Calculated properties

When the (0 1 0) facet of Sc4As3Se (Cmmm) is calculated with r²SCAN+rVV10, the γ_surf is 0.87 J/m².
When the (110) surface of Mo5Cr4 (I4/mmm) (no spin) is calculated with LDA, the γ_surf is 3.15 J/m².
When the (1 0 2) facet of MgCdZn2Se4 (I-42m) is calculated with r²SCAN+rVV10, the γ_surf is 0.54 J/m².
When the (11-22) facet of LaPd5 (P6/mmm) is calculated with r²SCAN, the γ_surf is 1.51 J/m².
When the (100) surface of rock-salt YBi (Fm-3m) is calculated with r²SCAN, the γ_surf is 0.54 J/m².
When the (1 3 0) facet of RbGd2CuTe4 (Cmcm) is calculated with r²SCAN+rVV10, the γ_surf is 0.45 J/m².
We ran r²SCAN on the (01-2) surface of MnFe4Ga (P-1) and found that its γ_surf is 2.15 J/m².
We ran r²SCAN+rVV10 on the (1 1 0) facet of Sr2Rh2Ga (C2/c) and found that its γ_surf is 1.05 J/m².
When the (0001) facet of Bi3AsTe6 (R3m) is calculated with r²SCAN, the γ_surf is 0.05 J/m².
We ran r²SCAN on the (11-24) facet of MgPtCd (P6_3/mmc) and found that its γ_surf is 1.09 J/m².
We ran r²SCAN on the (1 0 0) facet of LuScRu2 (Fm-3m) and found that its γ_surf is 2.05 J/m².
We ran r²SCAN on the (2 1 0) facet of ZrTaN (P4/nmm) and found that its γ_surf is 2.38 J/m².
We ran r²SCAN+rVV10 on the (1 1 0) facet of Li2CuSb (F-43m) and found that its γ_surf is 0.72 J/m².
When the (11-26) surface of Zr6CO (R32) is calculated with r²SCAN, the γ_surf is 1.84 J/m².
When the (21-30) facet of HfTi3 (P6/mmm) is calculated with r²SCAN+rVV10, the γ_surf is 2.43 J/m².
When the (2-1-11) facet of Cs2SeS (P31m) is calculated with r²SCAN, the γ_surf is 0.21 J/m².
We ran r²SCAN on the (1 1 1) facet of Pt2Sn (I4/mmm) and found that its γ_surf is 1.17 J/m².
When the (10-10) surface of K2ZrSi3O9 (P63/m) is calculated with r²SCAN, the γ_surf is 0.85 J/m².
We ran r²SCAN+rVV10 on the (2 1 1) facet of Hf4Cd2N (Fd-3m) and found that its γ_surf is 1.90 J/m².
We ran r²SCAN+rVV10 on the (011) surface of La2Cu2Al (Immm) and found that its γ_surf is 1.05 J/m².
We ran r²SCAN on the (1 3 1) facet of K3Ca2BiO6 (C2/m) and found that its γ_surf is 0.59 J/m².
When the (0 0 1) facet of Y2Cu2Ag (P4/mbm) is calculated with r²SCAN+rVV10, the γ_surf is 1.43 J/m².
We ran r²SCAN+rVV10 on the (1 0 1) facet of YAgTe2 (P-42_1m) and found that its γ_surf is 0.61 J/m².
When the (11-26) facet of SiTe (R3m) is calculated with r²SCAN+rVV10, the γ_surf is 0.43 J/m².